Calculated properties

Formula  Symmetry  Method  Result
Ir2NbTi3  Cmmm, orthorhombic  r²SCAN  formation energy from the elements -0.74 eV per atom
Ag6O8Te  P-1, triclinic  r2SCAN+rVV10  calculated VBM–CBM gap 0.59 eV